Calculated properties

## C2H6Cl5SeTa [Cmc21], +3.38% shear strain between [001] and [100]
r2SCAN+D3(BJ) results
remark: doubtful
electron effective mass: 4.21 m_e

## Ag2Al [Cmmm, No. 65]
r²SCAN results
density of states within about 0.2 eV of the Fermi level: 0.245 states/eV per atom

## W3Co2Al3 [P-62m, No. 189], lattice fixed to that of Ti3Co2Al3
r²SCAN results
bulk modulus: 196 GPa

## Nb2SiC [P6_3/mmc, No. 194]
OFR2 results
volume: 13.8 Å³/atom

## La3Al4Ge2 [C2/m, No. 12]
DFT-LDA results
formation energy: -0.67 eV/atom

## C10H10Br6IN2P [C2/m, No. 12]
PET-MAD-S 1.6+D3(BJ) (machine-learned potential) results
volume: 16.0 Å³/atom

## RbInS2 [R-3m, No. 166]
WC results
shear modulus (Hill average): 24.30 GPa
Young's modulus (Hill average): 62.19 GPa
elastic constant C11: 79.39 GPa
elastic constant C12: 34.36 GPa
elastic constant C13: 27.95 GPa

## C14H4S12 [P-1, No. 2], -3% (001) biaxial strain
r2SCAN+D3(BJ) results
calculated band gap: 1.09 eV

## GaSbSe2Te [P3m1, No. 156]
r2SCAN+D3(BJ) results
volume: 25.9 Å³/atom

## In4AlN4Sb [R3m, No. 160], +2% (0001) biaxial strain
GGA-PBEsol results
density of states within about 0.2 eV of the Fermi level: 0.151 states/eV per atom
energy relative to the unstrained cell: 8.563 meV/atom
mean in-plane stress, positive in tension: 4.104 GPa

## Cd4S2SeTe [I-42m, No. 121]
Stillinger-Weber (force field) results
volume: 27.7 Å³/atom

## NbPt5Cu2 [I4/mmm, No. 139]
LAK results
remark: doubtful: the average over energy may be far from the value at the Fermi level itself, and can even change the other way
density of states within about 0.2 eV of the Fermi level: 0.414 states/eV per atom